r²SCAN gives tetragonal W7Ge3 [P4/nmm] a formation energy from the elements of 0.07 eV per atom.

r2SCAN+U gives monoclinic Ba2NiPdO5 [C2/c] a formation energy from the elements of -1.86 eV per atom.

r²SCAN predicts that tetragonal Mn6Ru2C [I4/mmm] has a formation energy from the elements of -0.17 eV per atom.

r²SCAN predicts that Cs3Sb3O8 [P-3m1] has a formation energy from the elements of -1.50 eV per atom.

r²SCAN predicts that orthorhombic ScAlSiO5 [Pnma] has a formation energy from the elements of -3.35 eV per atom.

r²SCAN predicts that monoclinic TaAs3 [C2/m] has a formation energy from the elements of -0.22 eV per atom.

HSE06 predicts that orthorhombic Pd3TiO5 [Cmmm] has a formation energy from the elements of -1.30 eV per atom.

r2SCAN+rVV10 predicts that triclinic Zn3Sn3P4 [P-1] has a formation energy from the elements of -0.20 eV per atom.